At the ωB97M-V/C-PCM//B3LYP-D4 level, Hf–O rupture in Hf(OH)3–OAl(OH)2(H2O) by OH⁻ in aqueous medium (cluster model, doped or mixed HfO2) (3 additional explicit water molecules, 1 M etchant, hydrolysis) (remark: this method missed its lab check; the metal has fewer neighbors than in many solids, so may react far more easily than its film; the metal may hold too few waters; ωB97M-V's barriers on metals are below measured ones; forms with a further bridge, which can be much lower, were left out) shows a ΔG‡(25 °C, largest rise from reactants or any earlier minimum) of 39.1 kJ/mol and a log10 of the Eyring rate constant per bond (s⁻¹) at 25 °C and 1 M etchant of 5.9.
At the LC-ωPBE-D3(BJ)/SMD//B3LYP-D4 level, the aqueous cleavage of the Si-O bond of Si(OH)F2-OSiH3 (a cluster model of SiO2) by water (2 further explicit waters, in pure water, associative path) (remark: this method missed its lab check) shows a ΔG of the product complex vs. separated reactants (25 °C) of 19.7 kJ/mol.
According to rev-vdW-DF2, the reaction SiH3Cl* → SiH2Cl* + H* on Ni/Si-terminated NiSi(111) precovered with 2.6 PF3 per nm² (1.16 nm² cell) (remark: this method missed its lab check on clean surfaces' barriers) has an Ea,rev (from separately adsorbed products) of 1.89 eV and an ETS − E(gas-phase reactant) of 0.14 eV.
At the ωB97X-D3(BJ) level, gaseous As(NHMe)3 (name: tris(methylamino)arsine) shows a shortest As–N bond length (central atom to ligand) of 1.837 Å, a longest As–N distance from the central atom to a ligand of 1.853 Å, a N-As-N bond angle (min.) of 91 degrees and a widest N–As–N angle of 106 degrees.